Computed values

Calculations on a Ca-for-Mo substitution (CaMo) in AlMo<sub>3</sub> in Pm-3n, #223 (element-rich limits at μ<sub>i</sub> = μ<sub>i</sub>(pure element) or where a vacancy formation energy reaches zero, other compounds neglected) with optB86b-vdW on r²SCAN geometries (remark: not checked against measurements) yield a dissolution energy of Ca from bulk Ca (Mo-rich) of 3.06 eV and a dissolution energy of Ca from bulk Ca (Al-rich) of 2.76 eV.
With PBE0-D3(BJ)/SMD//B3LYP-D4, we obtain for the aqueous cleavage of the B-N bond of B(NH2)(OH)-NHB(NH2)2 (a cluster model of boron nitride) by HF (3 further explicit waters, etchant at 1 mol/L, associative path) (remark: this method missed its lab check; probably overstates the barrier, as another protonated group would leave first) a maximum Gibbs energy rise from the reactants or any minimum to a later transition state at 25 °C of 39.4 kJ mol⁻¹ and a log10 of the Eyring rate constant per bond (s⁻¹) at 25 °C and 1 M etchant of 5.9.
With r2SCAN, we obtain for an O atom (bonded to 1 In and 2 Ga; 2.60 Å from the defect) at interstitial H (charge +1; as a hydroxyl; nearest metals Ga at 2.4 Å, Ga at 2.6 Å, Ga at 2.9 Å, Ga at 2.9 Å and In at 3.1 Å) in In-Ga-O in the amorphous phase (In:Ga at. ratio 1:5) (remark: not checked against measurements; a learned potential made the glass; includes a lasting rearrangement of the glass; without the cell's charged background, about 0.2 eV higher per unit of positive charge; with the core hole its sign may differ) an initial-state contribution to the O 1s binding energy shift from the average over O atoms in the defect-free film of -0.48 eV and an O 1s binding energy shift without final-state effects, relative to the same atom in the absence of the defect of 0.02 eV.
Calculations on Si<sub>3</sub>H<sub>8</sub> on F-covered, Si-terminated TiSi<sub>2</sub>(111) (C54 phase, F coverage 15.4 nm⁻²) (periodic surface cell of 1.36 square nanometres) with RPBE//rev-vdW-DF2 (remark: the same calculation in rev-vdW-DF2 missed its lab check on clean surfaces; the surface itself rearranges; the layer rearranges into a lower form than its reference; an adsorbed state may be short-lived; it may split as it lands; the layer has a lower arrangement that the search missed; may include a further rebuilding of the surface) yield a surface binding energy of the adsorbate, E<sub>b</sub> (negative if bound) of 0.15 eV.
With transition-state theory on r²SCAN+rVV10, we obtain for one HF molecule in a-GeSe<sub>2</sub> (diffusion bottleneck in a single cell, its center 2.61 Å from the closest atom of the guest-free glass, closest contact d(H–Se) = 2.14 Å) (remark: not checked against measurements; a learned potential made the glass; uncertain by an order of magnitude or more; a real film may be far more permeable) a log10 P at 200 °C for that cell (dilute-gas permeability P in mol/(m·s·Pa)) of -15.0 and a log10 P at 400 °C for that cell (dilute-gas permeability P in mol/(m·s·Pa)) of -14.9.
Calculations on an H atom (neighbours Zn at 1.80 Å (which has 4 O), In at 1.98 Å (5 O), Zn at 2.07 Å (4 O), Zn at 2.17 Å (3 O); nearest O at 2.40 and 2.47 Å) at an O vacancy holding one H (charge -1; as H on metal; the missing O was bonded to 1 Ga and 2 Zn; nearest metals Zn at 1.6 Å, Ga at 1.6 Å, Zn at 2.6 Å, Zn at 2.7 Å and Zn at 3.4 Å) in a-InGaZnO (In:Ga:Zn = 2:1:1) with HSE06 on r²SCAN geometries (remark: such values missed their lab check, which had only other elements; a learned potential made the glass; it may ionize in a larger cell; metals trap two of the electrons, and in HSE06 such forms are almost never as stable as charge +1) yield a quadrupolar coupling C_Q(²H) of -0.026 MHz and an asymmetry parameter η of the electric field gradient tensor of 0.14.
Calculations on diffusion of the pair of substitutional Cl and a vacancy on Si sites along the coincidence interface of tetragonal MoSi2(110) with β-Si3N4(0001) (surface cell ratio 3:1, misorientation 29.9°, ε1 = 3.1% and ε2 = 2.8% in Si<sub>3</sub>N<sub>4</sub>) with PBEsol (remark: the same calculation in r2SCAN missed its lab check; an idealized interface) yield a defect formation energy at the boundary minus that of the same defect in bulk MoSi<sub>2</sub> of -2.06 eV.
Calculations on an ordinary Si-Si bond near the interface between SiO<sub>2</sub> and Si(001) (model 3) (1.6 Å into the Si from interface 1, total charge 0, reaction: Si-Si + NH3 → Si-NH2 + H-Si) with r²SCAN+rVV10 (remark: one path at one site in one model; not checked against measurements) yield an E<sub>IS</sub> relative to neutral site + NH<sub>3</sub>(g) of -0.30 eV and a relative energy of the final state (zero: separated neutral site and NH<sub>3</sub> gas molecule) of 0.77 eV.